r2SCAN+rVV10 with HSE06 band edges gives interstitial Mo (Mo$_{i}$) in wurtzite cadmium(II) selenide (P6$_3$mc) (under the most favourable growth conditions for the dopant, Δμ_Mo = 0 eV relative to the elemental phase) (remark: a lower state may be missing; an unsure finite-size correction; not checked against measurements) an E$_{form}$ at the VBM (q = +4) of 1.20 eV, an E$_{form}$ at the VBM (q = +3) of 0.29 eV and an energy of defect formation with the Fermi level at the gap centre of 2.67 eV.
optB88-vdW//rev-vdW-DF2 predicts that the reaction Ru(dmbd)* → Ru(CH3C(CH)C(CH2)CH3)* + H* on Ru/Si-terminated CsCl-type RuSi(110) (dmbd: 2,3-dimethylbutadiene) (remark: this method puts whole depositions too far uphill) has a reaction energy with each species adsorbed separately of 0.72 eV.
HSE06 on r2SCAN geometries predicts that interstitial Ru (Ru$_{i}$) diffusion in hexagonal V$_2$AlC (vanadium aluminium carbide) (P6$_3$/mmc) (remark: not checked against measurements; a hybrid on so coarse a k-mesh is unreliable in a metal) has an in-plane migration barrier, (001) plane of 0.41 eV.
B2GP-PLYP-D3(BJ)//ωB97X-D3(BJ) gives the gas-phase ion-pair formation e⁻ + NEt → CH3CHN⁺ (rearranged) + H⁻ + e⁻ (parent molecule: ethylnitrene) (remark: not checked against measurements) a 0 K thermochemical limit for the reaction of 7.11 eV.
ωB97M-V//ωB97X-D3(BJ) predicts that gaseous GeCl3Br (name: bromotrichlorogermane) has a Cl 3p character of the excess-electron orbital in the relaxed anion of 31 %, a Ge 4s character of the excess-electron orbital in the relaxed anion of 30 %, a Br 4p character of the excess-electron orbital in the relaxed anion of 26 %, a Ge 4p character of the excess-electron orbital in the relaxed anion of 9 % and an RMS radius of the excess-electron orbital in the relaxed anion of 2.4 Å.
RPBE on r2SCAN geometries gives W substituted at the Cu position in non-crystalline Cu$_{50}$Ta$_{50}$ (site-averaged) (remark: the same calculation in r2SCAN missed its lab check; a learned potential made the glass; only 1 site gave a value; sites were chosen for an easy hop of the host's atom) a ΔE$_a$ vs Cu self-diffusion, vacancy hop (barrier difference − binding) of 0.23 eV.
scalar-relativistic MP2 gives a pair of neutral Se and Pb atoms in vacuum (lowest-energy electronic solution found, head-on encounter, energy as E$_{CM}$) (remark: not checked against measurements) an internuclear separation at closest approach for E = 300 eV of 0.952 Å and an internuclear separation at closest approach for E = 1000 eV of 0.707 Å.
a collision-limit estimate on r2SCAN-D4//PBE0-D3(BJ) gives the gas-phase reaction Cu(iPrCp) → Cu + iPrCp (remark: not checked against measurements) a log10 of the upper-bound first-order rate constant (s⁻¹) in the high-pressure limit at 200 °C of -5.8, a log10 of the upper-bound first-order rate constant (s⁻¹) in the high-pressure limit at 300 °C of -1.9 and a log10 of the upper-bound first-order rate constant (s⁻¹) in the high-pressure limit at 400 °C of 0.9.
transition-state theory on r2SCAN+rVV10 gives the reaction O-H* + Ru(EtCp)(NC4H4) → O-Ru(NC4H4)* + EtCpH (Ru(EtCp)(NC4H4) = (ethylcyclopentadienyl)(pyrrolyl)ruthenium) on a-WO$_3$ with 4.1 OH/nm² (W native oxide model) (lateral cell area 1.46 nm², under 10 Pa of gas) (remark: this method missed its lab check on sticking probabilities; a lower path may exist; one patch of a glass that a learned potential made; with estimated vibrations) a log10 of the site-normalized net reaction rate in s⁻¹ at 150 °C, with competing channels neglected of -13.0, a log10 of the site-normalized net reaction rate in s⁻¹ at 250 °C, with competing channels neglected of -8.4, a log10 of the site-normalized net reaction rate in s⁻¹ at 350 °C, with competing channels neglected of -6.7 and a log10 of the site-normalized net reaction rate in s⁻¹ at 450 °C, with competing channels neglected of -5.5.
harmonic transition-state theory on rev-vdW-DF2 predicts that the reaction Ru(cymene)(chd)* → Ru(cymene)* + chd* on Ru(0001) precovered with 5.0 H per nm² (1.59 nm² cell, chd: 1,3-cyclohexadiene, cymene: p-cymene) (remark: this method missed its lab check on clean surfaces' barriers; the search may have missed a lower arrangement of the layer; the path may rise further; any barrier to entering the layer is left out; only an estimate, as no saddle converged; may be too fast, as any rise to the separated fragments isn't counted) has a log10 of the reactive sticking coefficient at 300 °C, neglecting site blocking by the layer of -0.2.
PBEsol ΔSCF on r2SCAN geometries gives a defect pair of a substitutional S dopant and a substitutional Ge dopant (S$_{Si}$–Ge$_{Si}$) in Si (elemental silicon) (charge 0, atom: S with 3 Si at 2.36 to 2.39 Å and 1 Ge at 2.77 Å, part of the defect) (remark: such values missed their lab check, which had only other elements; one k-point can split like atoms by about 0.3 eV; less sure, as charge may have moved towards the hole) a S 2p XPS chemical shift vs. S on the Si site (q = 0) of -0.08 eV.
HSE06 ΔSCF on r2SCAN+rVV10 geometries gives a C atom (bonded to 2 H and 2 C; C-C 1.51 to 1.53 Å) of intact adsorbed BuOH on dried amorphous SiO$_2$ surface with strained, exposed Si and a free OH density of 1.4 nm⁻² (surface coverage 0.69 nm⁻²) (remark: not checked against measurements; one small patch, and a learned potential made the glass; the surface is metastable, as it has a lower form) a core-level C 1s binding-energy shift (relative to C bonded to 2 H and 2 C in gaseous BuOH, 1.51 and 1.52 Å from its heavy neighbours) of 1.01 eV.